| Formula | Symmetry | Theory | Remark | Result | expt. |
|---|---|---|---|---|---|
| hexagonal HfNiAl | P-62m | DFT-PBEsol | - | density ρ 9.618 g/cc; mean nearest-neighbour distance 2.541 angstrom; cell length a 6.812 angstrom; c-axis lattice parameter 3.405 angstrom; average distance from Hf to its 11 nearest neighbors 2.828 angstrom | - |
| triclinic Al5Sb3PAs | P1 | DFT-PBE | - | density ρ 3.773 g/cc; mean nearest-neighbour distance 2.508 angstrom; cell length a 5.981 angstrom; cell length b 7.305 angstrom; c-axis lattice parameter 7.330 angstrom; average distance from P to its 4 nearest neighbors 2.416 angstrom | - |
| tetragonal HfZrSi2O8 | I-4 | DFT-PBEsol | - | density ρ 6.462 g/cc; mean nearest-neighbour distance 1.737 angstrom; cell length a 4.727 angstrom; c-axis lattice parameter 10.44 angstrom; average distance from Si to its 4 nearest neighbors 1.658 angstrom | - |
| SnPb3Ge2Si2 | Fmm2 | DFT (LDA) | - | density ρ 6.816 g/cc; mean nearest-neighbour distance 2.533 angstrom; cell length a 7.785 angstrom; cell length b 8.873 angstrom; c-axis lattice parameter 13.29 angstrom; average distance from Sn to its 4 nearest neighbors 2.771 angstrom | - |
| ZrSnGeSiO8 | Pm | DFT-PBEsol | - | density ρ 5.762 g/cc; mean nearest-neighbour distance 1.902 angstrom; cell length a 4.532 angstrom; cell length b 3.026 angstrom; c-axis lattice parameter 9.218 angstrom; β angle of the conventional unit cell 90.53 degrees | - |
| defect chalcopyrite ZnGa2Te4 | I-4 | DFT (r2SCAN) | - | density ρ 5.520 g/cc; mean nearest-neighbour distance 2.643 angstrom; cell length a 6.015 angstrom; c-axis lattice parameter 11.89 angstrom; average distance from Ga to its 4 nearest neighbors 2.641 angstrom | density = 5.67 g/cm³ (defect chalcopyrite, structure uncertain), a = 5.937 Å (thiogallate) |
| rhombohedral Fe2Co3NiO8 | R-3m | DFT-PBEsol | doubtful | density ρ 5.976 g/cc; mean nearest-neighbour distance 1.909 angstrom; cell length a 5.712 angstrom; c-axis lattice parameter 14.02 angstrom; average distance from Ni to its 6 nearest neighbors 1.976 angstrom; average distance from Co to its 6 nearest neighbors 1.917 angstrom | - |
| monoclinic LaLuY2O6 | Cm | DFT (r2SCAN) | - | density ρ 6.934 g/cc; mean nearest-neighbour distance 2.258 angstrom; cell length a 13.35 angstrom; cell length b 3.646 angstrom; c-axis lattice parameter 6.553 angstrom; β angle of the conventional unit cell 118.0 degrees | - |